ωB97M-V//ωB97X-D3(BJ) run on gas-phase ion-pair formation e⁻ + GaHEt → GaH⁻ + C2H5⁺ + e⁻ (remark: not checked against measurements) finished: thermochemical threshold energy at 0 K = 9.16 eV
r2SCAN meta-GGA run on molybdenum in place of an tantalum atom in amorphous TaN, mean over sites (remark: not checked against measurements; a learned potential made the glass) finished: substitution energy (against bulk Mo and bulk Ta) = 1.23 eV
PBEsol + dilute-defect thermodynamics run on CoSi (cobalt monosilicide) in No. 198, Co antisite on the Si site (remark: not checked against measurements) finished: effective formation energy at low temperature (stoichiometric crystal) = 1.36 eV
ωB97M-V/SMD//B3LYP-D4 run on aqueous-phase scission of the gallium–arsenic bond in GaCl₂(H₂O)-AsH₂ (a molecular model for GaAs) by H₃PO₄, 3 further explicit waters, etchant at 1 mol/L, a path on which the metal first binds the new group (remark: this method missed its lab check; the change with temperature is unreliable; the metal has fewer neighbors than in many solids, so may react far more easily than its film; the metal may hold too few waters; ωB97M-V's barriers on metals are below measured ones) finished: Gibbs energy barrier at 80 °C (largest rise from the reactants or any minimum reached first) = 59.2 kJ/mol, log10 of the Eyring rate per bond in s⁻¹ (80 °C, 1 mol/L of etchant) = 4.1, Gibbs energy barrier at 160 °C (largest rise from the reactants or any minimum reached first) = 73.8 kJ/mol, log10 of the Eyring rate per bond in s⁻¹ (160 °C, 1 mol/L of etchant) = 4.1
HISS run on InGaZnO4 in P2/m, Se on O's site, with its cations ordered, on the O site with 2 Ga + 2 Zn neighbours at a mean 2.03 Å, net spin 1 μB at charge +3 and 0 μB at charge +2, in a metastable form at charge +3 (remark: one charge is never the lowest (negative U); such values missed their lab check) finished: emission width at 0 K (electron capture at charge +3) = 0.49 eV
r2SCAN+rVV10 run on MoOCl₄ over W(110) half covered by a (2×1) O adlayer in threefold hollows, coverage 0.88 per nm², intact (remark: partly dissociated, with a bond stretched by over 18%; at best metastable, as a reacted form is lower in r2SCAN+rVV10; a bond of the surface opens) finished: deformation energy of the surface = 1.22 eV, deformation energy of the adsorbate = 4.47 eV, interaction energy of the deformed adsorbate and surface = -8.62 eV, nonlocal dispersion term of the adsorption energy = -0.94 eV, zero-point energy change on adsorption = 0.02 eV, highest harmonic wavenumber of the adsorbate = 523 cm-1
DFT-LDA run on perovskite-phase BaTiO₃ with Sn occupying 6 of the Ti sites in 8 formula units, one quasi-random cell, stress-free, space group P4mm, pseudocubic axes a ≤ b ≤ c (remark: the same calculation in r2SCAN+rVV10 missed its lab check) finished: soft-mode frequency along a = 129 cm-1, soft-mode frequency along b = 129 cm-1, soft-mode frequency along c = 130 cm-1, soft-mode share of the ionic permittivity along a = 0.11, soft-mode share of the ionic permittivity along b = 0.11, soft-mode share of the ionic permittivity along c = 0.16
harmonic transition-state theory on optB88-vdW//rev-vdW-DF2 run on reaction of adsorbed Mo(CH₂CHCH₂) with adsorbed H to give adsorbed Mo and adsorbed CH₃CHCH₂ on the (321) surface of molybdenum (remark: the same calculation in rev-vdW-DF2 missed its lab check on barriers; the saddle is only one stage's, and another may be higher; DFT didn't follow the whole path) finished: log10 of the forward rate constant in s⁻¹ (200 °C, per site at unit coverages) = 0.4, log10 of the forward rate constant in s⁻¹ (300 °C, per site at unit coverages) = 2.7, log10 of the forward rate constant in s⁻¹ (400 °C, per site at unit coverages) = 4.3, log10 of the backward rate constant in s⁻¹ (300 °C, per site at unit coverages) = 9.8
r2SCAN+rVV10//rev-vdW-DF2 run on CH₂C(C)CH₂* + O* → CH₂C(C)CH* + OH* on Ru(101̄5) (remark: not checked against measurements) finished: reaction energy (each species adsorbed separately) = 0.99 eV
ωB97M-V//ωB97X-D3(BJ) run on gaseous Mn(MeCp)(CO)2⁺, cation of: dicarbonyl(methylcyclopentadienyl)manganese finished: ground-state spin multiplicity = 4
LAK on r2SCAN geometries run on amorphous mixed oxide of indium, gallium and zinc in the atomic proportions 1:1:2, Zn atom (bonded to 4 O; to 5 O without the defect; 2.42 Å from the defect) at an O vacancy (charge +2; the missing O was bonded to 1 In, 1 Ga and 2 Zn; nearest metals Zn at 2.4 Å, In at 2.5 Å, Zn at 2.7 Å, Zn at 2.9 Å and Ga at 3.0 Å) (remark: such values missed their lab check; a learned potential made the glass; includes a lasting rearrangement of the glass) finished: quadrupole coupling C_Q of ⁶⁷Zn = 21.0 MHz
PBE0-D3(BJ)//ωB97X-D3(BJ) run on gas-phase dissociative ionization e⁻ + Ti(tBu)Cl3 → TiCl3 + tBu⁺ + 2 e⁻ (remark: not checked against measurements) finished: thermochemical threshold energy at 0 K = 8.61 eV